First-principles data

[optB88-vdW//r²SCAN+rVV10] amorphous SiO2 surface with an OH density of 4.1 nm⁻², reaction O-H* + Ru(EtCp)2 → O-Ru(EtCp)* + EtCpH (Ru(EtCp)2 = bis(ethylcyclopentadienyl)ruthenium) at a full inhibitor layer of butyl(dimethylamino)dimethylsilane (bound by SiMe2(nBu)(NMe2) + H* → SiC6H15* + C2H7N; 2.1 per nm²), 1.45 nm² cell (remark: not checked against measurements; an unconfirmed saddle; one patch of a glass that a learned potential made; the slab has a lower form): ETS − E(separated reactants) = 1.49 eV, activation barrier from the adsorbed state = 2.47 eV
[rev-vdW-DF2//r²SCAN+rVV10] clean Ru(0001), reaction Ti(NMe2)4 → Ti(NMe2)3* + NMe2* (Ti(NMe2)4 = tetrakis(dimethylamido)titanium) at a full inhibitor layer of acetylacetone (enol) (bound by Hacac → C5H7O2* + ½ H2; 2.5 per nm²), 1.57 nm² cell (remark: not checked against measurements; from a constrained structure, not a true saddle; the inhibitors move aside, over an unknown barrier): ETS − E(separated reactants) = 1.69 eV, activation barrier from the adsorbed state = 2.48 eV, inhibitor-induced shift in transition-state energy (inhibited minus uninhibited surface, each at its best site) = 4.00 eV
[HSE06-D3(BJ)//r²SCAN+rVV10] amorphous Si3N4 with surface densities of 4.3 NH2 and 4.3 NH per nm², reaction Mo(CO)6 → Mo(CO)5* + CO at a full inhibitor layer of butylamine (bound by BuNH2 → C4H11N*; 1.7 per nm²), 1.16 nm² cell (remark: not checked against measurements; its edge-sharing tetrahedra may be unusually reactive; one patch of a glass that a learned potential made; the reference layer relaxed to a lower form; the slab has a lower form): ETS − E(separated reactants) = 0.45 eV, activation barrier from the adsorbed state = 1.09 eV, inhibitor-induced shift in transition-state energy (inhibited minus uninhibited surface, each at its best site) = -0.04 eV, ΔE, separated reactants → adsorbed products = -0.40 eV, reaction energy from the separated reactants to the separated products = -0.15 eV